WReS4 in P21/m (at 6 GPa) was studied in LDA, where its D(E) averaged from about 0.4 eV below to about 0.4 eV above EF equals 0.284 states/eV per atom.